DFT results

Formula	Case	Method	Remark	Result
gaseous Sc(N(CH3)2)2Br	-	ωB97X-D3(BJ)	-	μ_tot 3.53 D
gaseous MoH(NHSi(OSiH3)3)(cyclo[CH2CHCHCHCHCHCH])(CO)2	-	ωB97X-D3(BJ)	a species has a lower, rearranged form	μ_tot 5.41 D
gaseous Mo((CH3)3CNH)((CH3)3CN)(N(CH3)2)2(OSiH3)	-	ωB97X-D3(BJ)	-	μ_tot 4.71 D
gaseous TaF3I2	-	ωB97X-D3(BJ)	-	μ_tot 1.14 D
gaseous HfH3Cl	-	ωB97X-D3(BJ)	-	μ_tot 0.52 D
gaseous SiCl2(CH2CH3)2	-	ωB97X-D3(BJ)	-	μ_tot 2.41 D
gaseous Ta(CH3O)2(NH2)3	-	ωB97X-D3(BJ)	-	μ_tot 0.77 D
gaseous TeMe(NEt2)	name: (diethylamido)(methyl)tellurium	ωB97M-V without VV10//ωB97X-D3(BJ)	-	μ_tot 1.41 D
gaseous MoO2(SiCl3)(acac)	acac: acetylacetonate	ωB97X-D3(BJ)	a species has a lower, rearranged form	μ_tot 8.78 D
gaseous ScCp2H	name: bis(cyclopentadienyl)hydridoscandium	ωB97M-V without VV10//ωB97X-D3(BJ)	-	μ_tot 2.00 D
gaseous CrO2ClI	-	ωB97X-D3(BJ)	-	μ_tot 1.09 D
gaseous WO2(SiHCl2)Cl	-	ωB97X-D3(BJ)	-	μ_tot 1.09 D
gaseous Ta(C5H15N2Si)2Cl3 (C5H15N2Si has SMILES CN(C)[N-][Si](C)(C)C)	from the solid, SG P21/c, 8 formula units in the primitive cell	rev-vdW-DF2	-	total dipole moment μ_tot 4.83 D; average tantalum–chlorine bond length 2.425 Å; average tantalum–nitrogen bond length 2.109 Å
gaseous Nb(iPr)Cl4	name: tetrachloro(isopropyl)niobium	ωB97M-V without VV10//ωB97X-D3(BJ)	-	μ_tot 2.58 D
gaseous Mo(C2H5)I3	-	ωB97X-D3(BJ)	-	μ_tot 3.48 D
gaseous NbH3F2	-	ωB97X-D3(BJ)	-	μ_tot 0.91 D
gaseous RhH(Me-amd)(PH2)(CO)2	Me-amd: N,N'-dimethylacetamidinate	ωB97X-D3(BJ)	-	μ_tot 2.70 D
gaseous Mo(OSi(OSiH3)3)(CH3)Cl4	-	ωB97X-D3(BJ)	-	μ_tot 3.14 D
gaseous Rh((CH3)3CNH)(cod)	cod: 1,5-cyclooctadiene	ωB97X-D3(BJ)	-	μ_tot 1.28 D